Computed values

formula & symmetry & system & theory & remark & result & experiment \\
\hline
AgCuZnGeTe4 & I-4 & (112) surface & r2SCAN & - & surface energy 0.36 J m⁻² & - \\
VCrC & P21212 & - & PBEsol & - & ρ 6.36 g/cm3; energy above the lowest-energy combination of other phases 50 meV/atom; DOS(E$_F$) 0.62 per eV per atom & - \\
Cr3S4-type Co$_3$Se$_4$ & - & - & rev-vdW-DF2 & - & ρ 7.35 g/cm3; energy above the lowest-energy combination of other phases 14 meV/atom; DOS(E$_F$) 0.77 per eV per atom & Co3Se4 (bornhardtite, Fd-3m): density 6.166 g/cm³ (calculated from X-ray cell) \\
Ca3AsCl3 & Pm-3m & - & HSE06 & - & calculated band gap E$_g$ 2.76 eV & - \\
Co$_2$As & Amm2, no. 38 & - & PBEsol+DMFT at 600 K with a fixed double counting & - & smaller of the magnetic-ion shares of the valence and conduction band edge states in DMFT, taken as 0 when no gap exists or a wide band sets it 0.00 % & - \\
maximum microcline (AlKSi$_3$O$_8$) & - & - & diffusion Monte Carlo on cohesion (with LDA's fixed nodes, against r2SCAN) & - & ΔE$_{coh}$ (DMC − DFT) 0.08 eV/atom & - \\
ErPdGa5 & #123 & - & r2SCAN & 4f moments left out & magnetic moment 0.00 μ_B/atom & - \\
CoFeB$_2$ & Pmc2$_1$, no. 26 & - & r2SCAN & - & E$_f$ -0.23 eV/atom & - \\
zinc-blende GaP & F-43m & - & G0W0@r2SCAN (with r2SCAN's spin-orbit coupling added) & - & calculated smallest direct gap from G0W0 with spin-orbit coupling 2.86 eV; calculated offset of the smallest direct gap above the band gap in G0W0 with SOC 0.47 eV & - \\
SrCuZnP$_2$O$_8$ & P-1, no. 2 & - & r2SCAN+U+rVV10 & the magnetic order is undecided & largest local moment 0.74 Bohr magnetons; magnetization 0.00 T; E(lowest non-FM order) − E(FM) 0.0 meV per magnetic atom & - \\
Ag2SnSeS2 & Cmc21 & - & r2SCAN+rVV10 & - & E$_f$ -0.28 eV/atom & - \\
K2SbF5 & Cmcm & - & r2SCAN & - & magnetic moment 0.00 μ_B/atom & - \\
Sr$_2$NBr & R-3m, no. 166 & - & diffusion Monte Carlo on cohesion (with LDA's fixed nodes, against r2SCAN) & - & ΔE$_{coh}$ (DMC − DFT) -0.04 eV/atom & - \\
double perovskite TiMgLa$_2$O$_6$ & - & - & HSE06 & - & calculated band gap E$_g$ 4.94 eV & - \\
AlMn$_2$ & I4/mmm, no. 139 & spin-unpolarized & r2SCAN & - & atomic volume 11.3 Å^3/atom & - \\
(110) ScCoTe surface & F-43m, no. 216 & spin-unpolarized & r2SCAN & - & valence band maximum below the vacuum level 3.56 eV & - \\
AuLaSb$_2$ & P4/nmm, no. 129 & - & r2SCAN & - & E$_f$ -0.86 eV/atom & - \\
KYBeF6 & P21/m & - & HSE06 & - & calculated smallest valence-to-conduction band separation at the same k-point 9.98 eV & - \\
Ga$_2$Ti$_6$C & P4/mmm, no. 123 & - & r2SCAN & - & magnetic moment 0.00 μ_B/atom & - \\
Fe$_6$ZrGe$_4$ & R-3m, no. 166 & - & r2SCAN & - & ρ 7.92 g/cm3; energy above the lowest-energy combination of other phases 4 meV/atom; cohesive energy (E$_{coh}$) 4.69 eV/atom; DOS(E$_F$) 0.35 per eV per atom & - \\
TaZrN & P4/nmm, no. 129 & - & r2SCAN+DMFT at 600 K & - & smaller of the magnetic-ion shares of the valence and conduction band edge states in DMFT, taken as 0 when no gap exists or a wide band sets it 0.00 % & - \\
(101) Nb$_2$Ta$_3$B$_6$ surface & Cmmm, no. 65 & - & r2SCAN & - & surface energy 3.08 J m⁻² & - \\
PrSn2 & Cmmm & (110) surface & r2SCAN+rVV10 & - & work function Φ 4.10 eV & - \\
TiCaTeO$_6$ & P312, no. 149 & - & r2SCAN & - & ρ 4.48 g/cm3; energy above the lowest-energy combination of other phases -26 meV/atom; cohesive energy (E$_{coh}$) 5.34 eV/atom & - \\